Task: estimate the r2SCAN meta-GGA result for YCu [Cmcm, no. 63] (on the lattice of YAu).
Answer: mean nearest-neighbour (NN) spacing 2.842 Å and average distance from the Cu site to its 9 nearest neighbors 2.986 Å

Task: estimate the GGA-PBEsol result for LiNbIrIn [F-43m].
Answer: harmonic mean of the directional hole effective masses 0.253 m0, arithmetic mean of the Voigt and Reuss shear moduli 76.47 GPa, Young's modulus (Voigt–Reuss–Hill average) 199.6 GPa, elastic constant C11 234.9 GPa and elastic constant C12 138.2 GPa

Task: estimate the r2SCAN+D3(BJ) result for C7H3ClN2O2 [P-1, no. 2] (remark: doubtful).
Answer: electron effective mass m* 8.07 m0

Task: estimate the r2SCANh result for wurtz-kesterite Ag2ZnSiS4 (at 3 GPa).
Answer: computed lowest direct band-gap energy E_dir 3.151 eV
As measured, Ag2ZnSiS4 (monoclinic, Pc) at ambient pressure has a band gap of 3.28 eV (direct).